Calculated properties

Crystal & Space group & Functional & Result \\
\hline
Tl8NpS6 & R-3 & r²SCAN+rVV10 shifted to the HSE06 gap & computed offset of the absorption onset above the band gap 0.21 eV; optical absorption edge at 10 μm⁻¹ (direct transitions only) 2.48 eV; direct-transition absorption coefficient α(589 nm) 2.7 per μm; ideal solar conversion efficiency of a 0.5 micron thick PV cell without phonon-assisted absorption 21.0 % \\
LaScRhSi2 & I-4m2 & r2SCAN & average interband contribution to Im(ε) in the 800–2500 nm range 22 \\
Mn2Pd3Au4 & C2/m & r2SCAN & V_zz(Mn) 0.35 ×10²¹ V/m²; EFG asymmetry parameter η at the Mn site 0.63; modulus of the manganese nuclear quadrupole coupling e²Qq/h 2.76 MHz; frequency of the uppermost Mn NQR line 0.777 MHz \\
CsK5F6 & C2/m & r2SCAN & electron effective mass for density of states calculations 0.52 mₑ; conduction-band effective DOS at 300 K 9.4e+18 per cm³; energy distance from the lowest conduction band to the next 1.73 eV; hole eff. mass 20 mₑ; hole density-of-states effective mass 36 mₑ; hole effective density of states (Nv) at 300 K 5.4e+21 per cm³ \\